First-principles data

Task: estimate the r2SCAN result for Y5Si3H (P63/mcm).
Answer: imaginary part of the interband dielectric function at 0.5 eV 28, imaginary part of the interband dielectric function at 0.75 eV 23, imaginary part of the interband dielectric function at 1 eV 18, imaginary part of the interband dielectric function at 1.25 eV 15, imaginary part of the interband dielectric function at 1.5 eV 17 and imaginary part of the interband dielectric function at 2 eV 14

Task: estimate the r²SCAN+rVV10 result for BaPdAgSb₂ (P4/nmm).
Answer: imaginary part of the interband dielectric function at 3 eV 11 and imaginary part of the interband dielectric function at 5 eV 7.2

Q: What does r2SCAN give for Sc₂PdGe (Fm3̄m)?
A: The imaginary part of the interband dielectric function at 3 eV is 11 and the imaginary part of the interband dielectric function at 5 eV is 15.

Q: What does r2SCAN give for NdPtSb (P6₃mc)?
A: The imaginary part of the interband dielectric function at 0.5 eV is 22, the imaginary part of the interband dielectric function at 0.75 eV is 6.4, the imaginary part of the interband dielectric function at 1 eV is 6.6, the imaginary part of the interband dielectric function at 1.25 eV is 40, the imaginary part of the interband dielectric function at 1.5 eV is 30 and the imaginary part of the interband dielectric function at 2 eV is 19.

Q: What does r2SCAN give for HfRhZn₁₁ (C2/m)?
A: The imaginary part of the interband dielectric function at 0.5 eV is 107, the imaginary part of the interband dielectric function at 0.75 eV is 70, the imaginary part of the interband dielectric function at 1 eV is 49, the imaginary part of the interband dielectric function at 1.25 eV is 33, the imaginary part of the interband dielectric function at 1.5 eV is 25 and the imaginary part of the interband dielectric function at 2 eV is 18.

Q: What does r2SCAN give for Mg3Rh3Ga2B (P-62m)?
A: The imaginary part of the interband dielectric function at 3 eV is 18 and the imaginary part of the interband dielectric function at 5 eV is 6.8.

Task: estimate the r2SCAN result for RhSb (P6₃/mmc).
Answer: imaginary part of the interband dielectric function at 3 eV 7.8 and imaginary part of the interband dielectric function at 5 eV 11

Task: estimate the r2SCAN result for Zr2AuGa2 (P4/mbm).
Answer: imaginary part of the interband dielectric function at 3 eV 17 and imaginary part of the interband dielectric function at 5 eV 10

Task: estimate the r2SCAN result for AgZn (Cm).
Answer: imaginary part of the interband dielectric function at 3 eV 8.7 and imaginary part of the interband dielectric function at 5 eV 3.1

Q: What does r2SCAN give for BaAg5Ga7 (Imm2)?
A: The imaginary part of the interband dielectric function at 0.5 eV is 96, the imaginary part of the interband dielectric function at 0.75 eV is 74, the imaginary part of the interband dielectric function at 1 eV is 66, the imaginary part of the interband dielectric function at 1.25 eV is 52, the imaginary part of the interband dielectric function at 1.5 eV is 40 and the imaginary part of the interband dielectric function at 2 eV is 24.

Task: estimate the r2SCAN result for Ba2AgZn3Ga4 (P-4m2).
Answer: imaginary part of the interband dielectric function at 3 eV 12 and imaginary part of the interband dielectric function at 5 eV 5.4

Q: What does r2SCAN give for La2PdPt6B (R-3m)?
A: The imaginary part of the interband dielectric function at 0.5 eV is 55, the imaginary part of the interband dielectric function at 0.75 eV is 45, the imaginary part of the interband dielectric function at 1 eV is 29, the imaginary part of the interband dielectric function at 1.25 eV is 23, the imaginary part of the interband dielectric function at 1.5 eV is 22 and the imaginary part of the interband dielectric function at 2 eV is 20.